Calculated properties

1. zinc-blende aluminium arsenide [F-43m], Si on the Al site, charge +1, atom: As with 1 Si at 2.40 Å and 3 Al at 2.50 Å, 2.4 Å from the defect: HSE06 ΔSCF on r2SCAN geometries (remark: such values missed their lab check) As 3d core-level shift relative to the perfect crystal 0.76 eV
2. α-quartz SiO2 [P3221], Se on O's site, net spin 1 μB at charge +1 and 0 μB at charge 0: r²SCAN (remark: this method missed its lab check) charge-state transition level (+1/0) referenced to the VBM 1.31 eV, charge-state transition level (+1/0) under the CBM 5.30 eV
3. amorphous InGaZnO_x (In/Ga/Zn molar ratio 1/3/6), Zn atom (neighbours O at 1.95, 1.96 and 2.20 Å; nearest metal Zn at 2.72 Å; 1.81 Å from the defect) with the most spin in its sphere at an O vacancy (charge +1; the missing O was bonded to 1 Ga and 3 Zn; nearest metals Zn at 1.8 Å, Zn at 2.1 Å, Zn at 2.3 Å, Ga at 2.7 Å and Zn at 2.9 Å): r²SCAN (remark: not checked against measurements; a learned potential made the glass; the isotropic part lacks core polarization; this form is never the stable one in HSE06) ⁶⁷Zn isotropic hf coupling 354 MHz, principal ⁶⁷Zn hyperfine coupling constant of smallest magnitude 342 MHz, ⁶⁷Zn hyperfine principal value (intermediate in magnitude) 346 MHz, largest-magnitude principal value of the ⁶⁷Zn hyperfine tensor 375 MHz
4. amorphous InGaZnO_x (In/Ga/Zn molar ratio 1/1/2), O atom (bonded to 2 In and 2 Zn; 3.18 Å from the defect) at interstitial H (charge +1; as a hydroxyl; nearest metals Zn at 2.2 Å, Zn at 2.4 Å, Zn at 2.5 Å, Ga at 2.5 Å and In at 2.7 Å): r²SCAN (remark: not checked against measurements; a learned potential made the glass; without the cell's charged background, about 0.2 eV higher per unit of positive charge; with the core hole its sign may differ) initial-state O 1s core-level binding energy shift relative to the O average in the defect-free film 0.27 eV, initial-state O 1s core-level binding energy shift relative to the same atom in the defect-free structure 0.14 eV
5. bare Mo(110), band of the up-and-down vibration of H bonded to three Mo (mixed with the in-plane vibration of H bonded to three Mo; one mode per cell) at the reacting site after the step NH3 → NH2* + H* (NH3 dissociates at a bond to H), 1.1 nm² cell: PBEsol (remark: not checked against measurements; the product may have lower forms) out-of-plane IR intensity per cell 0.4 km/mol
6. a Ga dangling bond (backed by three N) with added OH near the interface of Al2SiO5 on GaN(0001), 0.8 Å into the GaN from interface 1, the Ga face, (0001), of GaN against Al2SiO5: HISS (remark: one site in one model; the site was built around H, so may be tight; a lower structure may be missing; the passivant also bonds to other atoms; not checked against measurements) OH binding energy (positive = bound) vs. the free radical, charge state 0 before and after 4.31 eV, binding energy (positive if bound) relative to a free OH radical (Fermi level at the VBM of GaN) 0.90 eV, binding energy (positive if bound) relative to a free OH radical (Fermi level at mid-gap of GaN) 2.93 eV, binding energy (positive if bound) relative to a free OH radical (Fermi level at the CBM of GaN) 4.31 eV
7. amorphous InGaZnO_x (In/Ga/Zn molar ratio 4/1/1), O atom (bonded to 3 In and 1 Ga; 2.41 Å from the defect) at an O vacancy (charge 0; the missing O was bonded to 2 In and 1 Ga; nearest metals In at 1.6 Å, In at 1.8 Å, Ga at 2.8 Å, In at 3.2 Å and In at 3.9 Å): r²SCAN (remark: such values missed their lab check; a learned potential made the glass; includes a lasting rearrangement of the glass) ¹⁷O quadrupole coupling constant (C_Q) 3.44 MHz, electric field gradient asymmetry parameter 0.21
8. YPd3S4 [Pm-3n], r2SCAN structure: PBEsol + Boltzmann transport with a constant mean free path (remark: not checked against measurements) orbital magnetoresistance with the field perpendicular to the current (three-axis average, field × mean free path = 100 T nm) 3.1 %, orbital magnetoresistance with the field perpendicular to the current (three-axis average, field × mean free path = 1000 T nm) 73 %, orbital Δρ/ρ (B ∥ I, three-axis average, Bℓ = 100 T nm) 1.6 %, orbital Δρ/ρ (B ∥ I, three-axis average, Bℓ = 1000 T nm) 19 %
9. initially clean NiAl(110) after adsorption of 26.0 F atoms per nm², removal of one surface atom as Ni(g), 0.92 nm² slab cell: r2SCAN+rVV10 (remark: not checked against measurements; a rebuilt layer, which a real surface needn't reach; an upper bound) energy of removal at the most favourable site found, using surface ligands where any are needed 5.43 eV
10. Ga-doped 4H-SiC (P6₃mc, 1.56% of C sites substituted, 7.6×10²⁰ cm⁻³), ordered neutral h-site dopants, 4 Si neighbors, undoped-host lattice (r2SCAN), site sym. 3m, w/o SOC: TASK on r2SCAN geometries (remark: not checked against measurements; another form is close in energy, and other methods may prefer it) ΔE<sub>V</sub> on doping (host-core aligned) -0.127 eV, valence-band-edge spectral weight after doping 79 %, percentage contribution of gallium to the valence band maximum (VBM) 1.2 %, VBM spin splitting (minority − majority) 0.018 eV, energy shift of the bottom of the conduction band on doping, with the cores of the host atoms lined up 0.000 eV, spectral weight retained by the conduction band edge 97 %
11. low-density a-InGaZnO<sub>4</sub> (ρ = 5.53 g/cm³), In atom (with a share of the trapped electrons; neighbours O at 2.10, 2.15, 2.18, 2.47 and 2.50 Å; nearest metal Zn at 2.94 Å; 4.96 Å from the defect) at interstitial H (charge -1; as a hydroxyl; nearest metals Zn at 2.5 Å, Ga at 2.6 Å, In at 2.7 Å, Zn at 2.8 Å and Ga at 3.0 Å): r²SCAN (remark: a learned potential made the glass; the structure isn't a minimum in HSE06; metals trap two of the electrons, and in HSE06 such forms are almost never as stable as charge +1; includes a lasting rearrangement of the glass) increase in s-electron count within the atomic sphere relative to the same atom without the defect 0.06
12. wurtzite AlN with Zn on 8.33% of the cation sites and Hf on 8.33% of the cation sites, (0001) film at -1% biaxial strain, one quasi-random Al40Zn4Hf4N48 cell, single domain: r²SCAN (remark: not checked against measurements) piezoelectric stress coefficient e<sub>33</sub> 1.51 C/m2, piezoelectric stress coefficient e<sub>31</sub> -0.70 C/m2, piezoelectric stress coefficient e<sub>15</sub> -0.37 C/m2, substrate-clamped piezoelectric coefficient (e<sub>31</sub>,f) -1.21 C/m2
13. La impurity replacing Hf at the 180° DW on (010) in the polar o-phase (Pca2_1) of Hf<sub>0.5</sub>Zr<sub>0.5</sub>O<sub>2</sub>, with the tetragonal pattern kept and the polar layers in register, cations ordered in planes that alternate along c, at -2% biaxial strain across the polar axis, charge -1, defect at (0, 0, 0) of the non-polar parent's cell, one defect per 53 Å² of wall, wall moving with oxygen staying in its cation tetrahedron: HSE06 on r2SCAN+rVV10 geometries (remark: not checked against measurements) ΔE‡ for motion of the undefected domain wall, same area of wall 0.098 eV
14. adsorbate-free Ir (111) facet, Cl atom (in Cl2In; bonded to In, and to Ir of the surface) of reacted InCl3 (split into Cl2In (on Ir) and Cl (on Ir)), adsorption density 0.98 nm⁻²: r2SCAN ΔSCF on r2SCAN+rVV10 geometries (remark: its lab check passed, but had no case like this; other products may be lower) Cl 2p3/2 binding energy (referenced to the Fermi level, calibrated to one measured line) 197.69 eV
15. hydrogenated amorphous silicon, with 10% H (modelled as H12Si108), reaction Si-H + H2O → Si-OH + H2 of one molecule with one Si-H bond, at one 1.5 Å bond picked as typical, with the attacked Si bonded to 2 H and 2 Si, and the leaving H to 1 Si, in the product: r2SCAN+rVV10 (remark: a learned potential made the glass) distance between the attacked Si and the O of the molecule 1.66 angstrom
16. polar orthorhombic (Pca21) Hf0.5Zr0.5O2 with Ce on 6.25% of the cation sites, (111) film at 0% biaxial strain, one quasi-random Hf15Zr15Ce2O64 cell, uniform polarization reversal with the polar and spacer layers swapping roles: PBEsol (remark: the same calculation in r2SCAN+rVV10 missed its lab check; real films switch at far lower fields) intrinsic coercive field from the maximum slope of the switching path, forward 12.2 MV/cm, E<sub>c</sub>,int from the path's maximum slope, backward direction 12.0 MV/cm